LDA on r2SCAN+rVV10 geometries run on isolated slab with 8 metal-atom layers built from bulk ferroelectric Pca21 Hf0.5Zr0.5O2 in the (011) orientation, polar axis c, Hf and Zr in alternate planes, at -1.5% biaxial strain, bare, faces named by its polarization as cut (remark: not checked against measurements; the film left that phase as it relaxed, and what it became depends on the search) finished: slab excess energy over the equally strained bulk, divided by the combined area of both faces = 1.494 J/m2, energy relative to the unstrained bulk monoclinic (P21/c) phase = 464.1 meV per cation, vacuum-level shift on going from the negatively to the positively polarised face = 0.00 eV
HSE06 + Boltzmann transport with a constant relaxation time run on PdSrSi [P213], DFT-r2SCAN optimised crystal structure (remark: the same calculation in r2SCAN missed its lab check on Hall coefficients for a constant mean free path) finished: ordinary R_H (295 K, B → 0) = 13.3 ×10⁻¹⁰ m³/C
RPBE ΔSCF on r2SCAN+rVV10 geometries run on bare Cu(100) surface, surface Cu atom (bonded to 8 Cu, and to N of the adsorbate; 0.2 Å above the adsorbate-free surface's top heavy atom; one of 2 alike) beside the adsorbed product of the step SiMe3(NMe2) → SiMe3* + NMe2*, areal coverage of 0.99 per square nanometer (remark: its lab check passed, but had no case like this; the product may have lower forms) finished: Cu 2p3/2 core-electron binding energy (CEBE) from E_F on a scale anchored to one measured line = 932.39 eV, Cu 2p3/2 chemical shift referenced to the substrate's own Cu 2p3/2 line = -0.42 eV
HSE06 (relaxed in HSE06) run on interstitial N2 molecule in 3:1:2 amorphous In-Ga-Zn oxide (ratio In:Ga:Zn), at a site beside a void where it rests at charge 0 as an N2 molecule, with N bonded to Zn at 2.18 Å, and N bonded to Zn at 2.28 Å, Fermi level at the conduction band minimum, against N2 gas (remark: a learned potential made the glass; not checked against measurements; without dispersion; one site in one model) finished: charged-state formation energy (q = 0) = 1.51 eV
rev-vdW-DF2 run on bare Cu2O(111) surface, ordered monolayer of the thiol C6HF5S (R-SH → RS* + H*, R = pentafluorophenyl, H* on a surface anion) (remark: this kind of calculation missed its lab check; a non-stoichiometric surface may be more stable; at one density or more, the molecules pull a cation off the surface, and may etch it; at one density or more, includes a rearrangement of the surface) finished: surface density that minimises the energy per molecule, of the two values 2.15 and 3.23 = 2.15 molecules/nm²
r2SCAN run on Sc-site Cl at the [001] symmetric tilt Σ5 (310) boundary in the L1₂ intermetallic Al3Sc, most stable solute configuration, Γ = 1/1.06 atoms/nm² finished: nearest Al neighbour distance from the Cl solute = 2.52 Å, nearest Sc neighbour distance from the Cl solute = 2.57 Å, Voronoi atomic volume of segregated Cl = 21.3 Å³
LAK on r2SCAN geometries run on amorphous InGaZnO4 (a-InGaZnO4), Zn atom (bonded to 4 O; 3.17 Å from the defect) at interstitial H (charge -1; as a hydroxyl; nearest metals Zn at 2.3 Å, Zn at 2.5 Å, Ga at 2.6 Å, Zn at 2.6 Å and Ga at 2.7 Å) (remark: such values missed their lab check; a learned potential made the glass; metals trap two of the electrons, and in HSE06 such forms are almost never as stable as charge +1) finished: ⁶⁷Zn quadrupolar coupling constant C_Q = 22.3 MHz
DD-PBE0 on r2SCAN geometries run on interstitial Co in organosilicate glass (SiCOH) with a CH3/Si ratio of 2/3, net charge +1, mean of the cells (remark: not checked against measurements; the glass is a bond-switching model) finished: diffusion barrier for 10 Å of travel starting at the global-minimum site = 0.80 eV
RPBE run on C incorporated interstitially at a (111) twin boundary (TB) in MnP-type NiSi, GB solute coverage = 0.88 atoms nm⁻² (remark: not checked against measurements) finished: most-stable-site segregation energy, bulk NiSi same-site reference, negative when bound = -1.47 eV
HSE06 on r2SCAN+rVV10 geometries run on layered hexagonal (held flat) Al0.75Sc0.25N with Zn on 8.33% of the cation sites and O on 8.33% of the anion sites, stress-free, one quasi-random Al32Sc12Zn4N44O4 cell (remark: not checked against measurements) finished: valence band offset relative to the wurtzite phase (anion-aligned) = 0.95 eV, CBM offset from the wurtzite phase with alignment at the anions = -0.40 eV
HSE06 on r2SCAN+rVV10 geometries run on freestanding (100)-oriented antipolar Pbca HfO2 thin film with a thickness of 6 cation layers, indexed using lattice parameters 10.0, 5.2 and 5.0 Å, applied biaxial strain of -1.5%, nothing adsorbed (remark: not checked against measurements; the k-mesh can miss a band edge) finished: surface ionization potential on the side where the vacuum level lies higher = 8.30 eV, lower of the two faces' vacuum levels minus the valence band edge energy = 7.95 eV, higher-vacuum-level-side electron affinity = 3.07 eV, electron affinity E_ea of the termination with the lower vacuum energy = 2.72 eV, theoretical electronic band gap (counting any surface states) = 5.23 eV
CCSD(T)//ωB97X-D3(BJ) run on gas-phase electron-impact dissociative ionization e + HfF2(OH) → HfF2⁺ + OH + 2e (remark: not checked against measurements) finished: 0 K thermochemical limit for the reaction = 13.27 eV
HSE06-D3(BJ)//r2SCAN+rVV10 run on low-cristobalite SiO2(101) with 4.9 single silanol groups per square nanometre, reaction O-H* + SiH2(NEt2)2 → O-SiH2(NEt2)* + HNEt2 (first ligand exchange), A = 1.63 nm² per surface cell (remark: not checked against measurements) finished: adsorption energy before reaction (negative if bound) = -1.07 eV, reaction energy ΔE, separated reactants → separated products = -1.05 eV, reaction energy at the most stable site found, from separated reactants to separated products = -1.14 eV, reaction energy to the adsorbed product state, referenced to the separated reactants, before desorption = -1.47 eV, ΔE_des of the gaseous product = 0.42 eV
ωB97M-V/C-PCM//B3LYP-D4 run on aqueous Si(OH)2F-OSi(OH)3 + H2F3⁻ reaction (Si–O cleavage, SiO2 cluster model), 3 additional explicit H₂O, etchant at 1 mol L⁻¹, alternative pathway (associative) rather than the lowest found (remark: this method missed its lab check) finished: Gibbs energy of activation at 25 °C taken as the largest increase from the reactants or any preceding minimum = 39.9 kJ/mol
rev-vdW-DF2 run on loss of one H atom from surface-bound Ta(CH3CH(CH2)CH3)Cl4 yielding Ta(CH3C(CH2)CH3)Cl4 and H adsorbates on aluminum-terminated Al3Ta(110) (remark: this method puts whole depositions too far uphill) finished: reaction energy E_rxn, non-interacting separate adsorbates = 0.61 eV
r2SCAN+rVV10 run on HfO2-on-SiO2 double layer on Si(110), Si dangling bond (backed by three Si, a centre of the Pb family) near the interface, 0.7 Å into the Si from interface 1, the upper (110) face of Si against SiO2, total charge 0, reaction: Si• + H2 → Si-H + H (remark: one path at one site in one model; the end was held apart, and is no minimum; the same calculation in HSE06 missed its lab check) finished: final-state energy, E_FS, with the bare neutral dangling bond and H2 in the gas phase as the energy zero = 1.09 eV